{"compound": "amorphous HfO2 on an amorphous In3GaZn2O8 substrate", "system": "Zn atom (bonded to 5 O at 1.89 to 2.25 Å; 3.0 Å from the defect's centre; 1.1 Å into the amorphous In3GaZn2O8 from the interface) at an O vacancy with added NH (charge +6; 0.7 Å into the amorphous In3GaZn2O8 from the interface) in a stack", "method": "HSE", "remark": "one small model of the interface; includes a wider rearrangement of the stack; atoms move off their sites; the passivant doesn't stay bonded at the defect; a lower structure may be missing", "IAO-derived net atomic charge q(Zn) in the ground state [e]": 1.52}